a Ga dangling bond (backed by two As and one O) with Si in place of the Ga near the interface of Al2O3 on Ga-terminated GaAs(001), 0.7 Å into the GaAs from interface 1, the upper cation-terminated (001) face of GaAs against Al2O3 by r2SCAN meta-GGA (remark: one site in one model; the same calculation in HSE06 missed its lab check) -> E(+1/0) − EV, with EV of GaAs 0.36 eV
V_As defect in the vicinity of the interface between HfO2 and the Ga-terminated (001) surface of GaAs, depth 7.6 Å into GaAs from interface 1 (top cation-terminated GaAs(001)/HfO2 interface), bonded to 4 Ga by HISS (remark: one site in one model; a metastable level in HSE06; the defect moves or rebonds away from this site; includes a wider rearrangement of the stack; the same calculation in HSE06 missed its lab check) -> E(-2/-3) − EV, with EV of GaAs 0.90 eV
an As vacancy near the interface of pseudomorphic Al0.25Ga0.75As on GaAs(001), 9.2 Å into the GaAs from interface 1, at a site bonded to 4 Ga by HSE06 hybrid DFT (remark: one site in one model; one charge is only metastable; this method missed its lab check) -> E(+3/+1) − EV, with EV of GaAs -0.07 eV, depth of the (+3/+1) level below the GaAs conduction band minimum 1.32 eV, E(+3/+1) − EV, with EV of Al0.25Ga0.75As 0.07 eV, depth of the (+3/+1) level below the Al0.25Ga0.75As conduction band minimum 1.50 eV, E(+2/+1) − EV, with EV of GaAs -0.23 eV, depth of the (+2/+1) level below the GaAs conduction band minimum 1.47 eV